| Compound | Case | Functional | Remark | Surface work function in the presence of the adsorbate [eV] |
|---|---|---|---|---|
| bare Mo(110) | reacted Mo(C6H6)2 (split into C12H11Mo (on Mo) and H (on Mo)), coverage 0.89 per nm² | r2SCAN on r2SCAN+rVV10 geometries | other products may be lower | 3.29 |
| Ir(111)-(2×2) with 0.25 ML of O in fcc sites | intact adsorbed BH3, areal coverage of 0.98 per square nanometer | r2SCAN on r2SCAN+rVV10 geometries | at best metastable, as a reacted form is lower | 5.41 |
| bare CoSi2(111), ending in a Si-Co-Si trilayer | intact adsorbed SiMe3(OMe), coverage 0.91 per nm² | r2SCAN on r2SCAN+rVV10 geometries | - | 3.84 |
| bare Ru(0001) surface | intact adsorbed SiHMe3, areal coverage of 0.99 per square nanometer | r2SCAN on r2SCAN+rVV10 geometries | at best metastable, as a reacted form is lower | 4.55 |